First-principles data

Within r2SCAN+rVV10, cubic Ca3MgSe4 (space group Pm-3m) is found to have an energy of formation of -2.08 eV/atom. Within r²SCAN, hexagonal RbHf3N4 (space group P6_3mc) is found to have a density of 10.21 g/cm³, a cohesive energy of 6.42 eV/atom and a states at Fermi level of 0.19 per eV per atom. The (112) facet of tetragonal YbNiRhAs2 (space group P4/nmm) was studied in RPBE, where its adsorption energy of whole CO2 in RPBE equals -0.43 eV. orthorhombic Pd3As2P4 (space group Pbca) was studied in r²SCAN, where its volume equals 17.5 Å³/atom.